formula	symmetry	case	method	remark	result
BiCdS2Br	C2/m	S vacancy (V_S), site multiplicity 4, Wyckoff letter i, coordinates 0.36, 0, 0.95	HSE06	further charges may be stable	(2+/0) level relative to the valence band maximum 1.63 eV; (2+/0) level's depth below the conduction band minimum 0.95 eV
(11-20) Nd(HCO2)3 surface	R3m	terminated by O over H, C and O, from the bulk band edges	HSE06	4f levels left out	valence band maximum below the vacuum level 7.75 eV
Na(H3PO4)(HSO4)	P2_1	(101)-oriented surface, terminated by Na over H, from the bulk band edges	HSE06	-	valence band maximum below the vacuum level 8.87 eV
(101) FeSnF6 surface	P-1	terminated by F over 2 F, from the bulk band edges	r2SCAN+U	-	electron affinity (EA) 5.06 eV
Cd3BeTe4	I-42m	(110) surface, ending in CdBeTe2 over Te, from the bulk band edges	r2SCAN+rVV10	-	valence band maximum below the vacuum level 5.55 eV
double perovskite Ca2MgWO6	-	Ca-site La (La_Ca), under the most favorable growth conditions for the defect	r2SCAN with HSE06 band edges	further charges may be stable	defect formation energy at mid-gap -1.45 eV
1T-NiTe2	P-3m1	(01-11) surface, ending in Te over Ni	r2SCAN+rVV10	-	outward relaxation of surface Te atoms relative to the slab center -0.10 Å
alpha-ThSi2-type LaGe2	I4_1/amd	neutral La vacancy (V_La), in the lanthanum-rich limit	r²SCAN	-	formation enthalpy 3.95 eV
2H-CuScO2	P63/mmc	self-trapped electron	r²SCAN	the carrier may be free	polaron stabilization energy 0.50 eV; energy level below the conduction band minimum 1.59 eV; lattice distortion energy 1.09 eV; hopping barrier 0.26 eV
CaGa2As2	R-3m	As-site P (P_As), under the most favorable growth conditions for the defect	r2SCAN with HSE06 band edges	-	energy of formation for net charge 0 with the electron chemical potential at the VBM 0.05 eV
SrFeCoGe2	I-4m2	(001) surface, ending in half a plane of Sr over Ge	r²SCAN	-	E_vac − E_F 1.70 eV
ordered Cd0.5Zn0.5Se	Pmn2_1	-	r2SCAN+rVV10	-	formation energy relative to the convex hull 17 meV per atom; cohesive energy of the solid 2.86 eV atom⁻¹; ρ 5.52 g cm⁻³